Crystal; Case; Method; Remark; Result
substitutional Mn on the Sc sublattice at the Al3Sc(111)/Si-terminated 3C-SiC(111) coincidence interface; solute coverage 1 atom per 1.16 nm², 4:13 coincidence cell, 13.9° rotation, SiC strained 4.1% and 4.1%; r2SCAN meta-GGA; "not checked against measurements; an idealized interface, with no sites tried inside the SiC"; segregation energy from a substitutional site in bulk Al3Sc (negative if bound) (most stable site) -1.41 eV
Ru_Sc substitutional defect at the Σ3 (112)[1-10] symmetric tilt GB in Al3Sc (L1_2); solute on the Sc site 3.5 Å away from the interface plane, boundary area of 1.64 nm² per solute atom; r2SCAN meta-GGA; not checked against measurements; segregation energy from a substitutional site in bulk Al3Sc (negative if bound) -0.43 eV